AgLi2AsS4 [I-42m, No. 121] | r2SCAN meta-GGA | reciprocal of the direction-averaged inverse hole effective mass: 1.285 m_e
Ir3Mn3Zr3SiGe2 [Imm2, No. 44] | HSE06 hybrid DFT | reciprocal of the direction-averaged inverse hole effective mass: 0.310 m_e | ZrMnIrGe–ZrMnIrSi mixing energy (F-43m endmembers as reference): -0.239 meV atom⁻¹